DFT results

Calculations on Ba₃SiS₄O (R3m, no. 160) with PBEsol+D3 yield a cell volume per atom of 26.8 Å³ per atom.
Calculations on PdTi₅ (P4/mmm, no. 123) ([001] axis strained uniaxially by -0.8%) with LDA yield a near-Fermi-level density of states (DOS, window half-width ≈ 0.2 eV) of 1.315 states/eV per atom.
With PBEsol, we obtain for ScBa₂N₄ (I4/mmm, no. 139) a cell volume per atom of 17.3 Å³ per atom.
Calculations on ZnSr₂AsSb (Cmc2₁, no. 36) with HSE06 yield a computed energy gap of 0.78 eV.
With HSE06, we obtain for BiLi₃S₄ (I4/mmm, no. 139) a near-Fermi-level density of states (DOS, window half-width ≈ 0.2 eV) of 0.456 states/eV per atom.
With PBEsol, we obtain for ZnMgCd₆S₆Se₂ (Fmm2, no. 42) a harmonic average of the effective mass of holes over crystal directions of 0.315 m_0.
Calculations on Cr₂HgO₄ (I4₁/amd, no. 141) ((100) biaxial strain, ε_∥ = -3%, ε_⊥ = 0) with PET-OMat-S (machine-learned potential) (remark: doubtful) yield an energy relative to the unstrained structure of 24.95 meV atom⁻¹ and a half-trace of the in-plane stress tensor (compression negative) of -11.37 GPa.
Calculations on In₈N₇Sb (P4̄m2, no. 115) with GFN1-xTB (tight binding) yield a G_H of 12.17 GPa, a Young's modulus E in the Hill approximation of 34.50 GPa, a c11 of 100.2 GPa, a c12 of 53.58 GPa, a c13 of 56.50 GPa and a c33 of 94.63 GPa.
With r2SCAN, we obtain for Ca3NiMnO6 (R-3c) (-3.6% biaxial strain in the (11-20) plane) (remark: not the ground state) a unit cell dimension c of 10.13 angstrom, a D_calc of 4.550 g/cm3, a mean nearest-neighbour distance of 2.017 angstrom, a d_min(Ni–first shell) of 2.056 angstrom, a distance from Ni to its farthest first-shell neighbor of 2.098 angstrom and a strain along the (112̄0) plane normal of 2.584 %. In the lab, unstrained Ca3NiMnO6 (K4CdCl6 type, R-3c) shows a = 9.096, c = 10.567 Å.
With revTPSS, we obtain for Bi₂PbTe₂Se₂ (P2/m, no. 10) ([100] axis strained uniaxially by -3%) (remark: doubtful: the gap is so narrow that the bands may be inverted) a harmonic average of the effective mass of holes over crystal directions of 0.205 m_0.
Calculations on AuNi₃Hf₄ (Pm, no. 6) with SevenNet-l3i5 (machine-learned potential) yield a lowest zone-center optical phonon frequency (negative if imaginary) of 52.18 1/cm.
With r2SCAN, we obtain for CuCo2Sn2 (Pmma) a magnetization M of 0.21 μ_B/atom.